{"compound": "MgCd3Te4", "space_group": "Pc, monoclinic", "method": "DD-RSH-CAM", "calculated bandgap energy [eV]": 2.0}
{"compound": "cubic perovskite KMnCl3", "system": "biaxially strained by -3% in the (111) plane", "method": "evGW@r2SCAN", "calculated bandgap energy [eV]": 7.1}